Simulation summary

HfSnSi₄O₁₂ (C2/c) | r2SCAN, of the electrons alone, at long wavelengths | refractive index anisotropy (Δn) 0.047 | refractive index (RI) 1.696
AcMgPb (I4/mmm) | PBEsol | modulus of rigidity 28 GPa | Young's modulus 69 GPa
Hf₂ZrN₄ (Pnma) | r2SCAN | calculated density 9.78 g cm⁻³ | formation energy ΔE_cp relative to the most competing phases -9 meV/atom | crystal binding energy relative to isolated atoms 7.23 eV atom⁻¹
RbZnI3 (Cmc21) | r2SCAN+rVV10 | cell volume per atom 40.8 Å3/atom
ordered HgSn₀.₅Ge₀.₅P₂ (I4̄) | r2SCAN | calculated density 6.23 g cm⁻³ | formation energy ΔE_cp relative to the most competing phases 23 meV/atom | crystal binding energy relative to isolated atoms 2.71 eV atom⁻¹
CuAlTe₂ (I4̄2d), gap: HSE06, wavelength: 1550, thickness: 500 | r2SCAN | computed Kane energy at the minimum direct band gap 0.00 eV
HgTi(AsO4)2 (C2/m) | r2SCAN | cell volume per atom 14.4 Å3/atom
cubic ZrO2 (Fm-3m), (111) surface | r2SCAN+rVV10 | surface energy per unit area 1.28 J/m² [experimental value: ZrO2 (amorphous): mean surface energy = 0.7 J/m² (surface enthalpy, derived from experimental data)]
Er₆Ni₂Sn (Immm) | r2SCAN | E_f -0.45 eV atom⁻¹
Ba₄N₂Cl₅ (Immm) | vdW-DF3-opt2 | cell volume per atom 28.6 Å3/atom
Sr₅Cr₅O₁₄ (Cm) | r2SCAN+U | E_f -2.69 eV atom⁻¹
CaTe (F4̄3m), temperature: 300 | HSE06 | BTE-calculated κ_latt in the direction of easiest heat flow at 300 K (DFT-HSE06) 4.40 W/mK | average lattice thermal conductivity without isotope scattering at 300 K from the Boltzmann transport equation using HSE06 4.47 W/mK | Γ_4ph/Γ_total of heat-carrying modes (300 K, BTE, HSE06) 19.1 % | phonon MFP at 50% of cumulative κ_L at 300 K from the HSE06 Boltzmann transport equation 28.8 nm | a-axis lattice thermal conductivity at 300 K (BTE, HSE06) 4.40 W/mK | lattice thermal conductivity along the b axis at 300 K from the Boltzmann transport equation with HSE06 4.40 W/mK
B2 CaPd | r2SCAN | magnetic moment per atom 0.00 μB per atom
monoclinic InTaO₄ | Boltzmann equation in r2SCAN | relative coherence contribution to the lattice thermal conductivity at 300 K (r2SCAN) 2.60 % | max/min LTC anisotropy at 300 K (DFT-r2SCAN + BTE) 1.68 | smallest eigenvalue of the κ_L tensor at 300 K (r2SCAN-BTE) 9.54 W/mK | mean phonon Γ/ω (r2SCAN, 300 K) 1.4 % | Tr(κ_L)/3 at 300 K from DFT (r2SCAN) and the Boltzmann transport equation 12.76 W/mK
Cu2BeGeTe4 (I-42m), temperature: 300 | Boltzmann equation in r2SCAN+rVV10 (remark: without scattering by electrons) | mean phonon thermal conductivity κ_ph at 300 K calculated using r2SCAN with van der Waals corrections 14.8 W/mK | smallest eigenvalue of the κ_L tensor at 300 K (r2SCAN-BTE) 13.23 W/mK | max/min LTC anisotropy at 300 K (DFT-r2SCAN + BTE) 1.18
K₂Er₂B₂SeO₁₀(100) slab (P2₁/c) | r2SCAN | surface energy per unit area 0.72 J/m²